Computed values

ZrTaSnSe4S2, 2D sheet | PBE | ⟨d_NN⟩: 2.583 Å | geometric thickness (center to center of the outermost atoms): 3.371 Å | lattice constant a: 3.683 Å | b: 19.60 Å | mean S–neighbor distance (3 nearest neighbors): 2.562 Å | mean Se–neighbor distance (3 nearest neighbors): 2.699 Å
ordered Cd0.2Mg0.1Zn0.7Te (space group Pm) | HSE06@PBE | theoretical energy gap: 1.84 eV
TiSnSe4 (space group P3m1), neutral Vac_{Se} defect (site 2 of 4), 24-atom cell, from the pure elements | LDA (remark: doubtful: it includes the strain energy of another functional's geometry) | formation energy: 1.28 eV
Na5ReO6 (space group C2/m), neutral Vac_{Na} defect (site 3 of 3), 36-atom cell | PBE | mean outward relaxation of the nearest neighbours around the defect: 0.086 Å | max. displacement of host atoms: 0.108 Å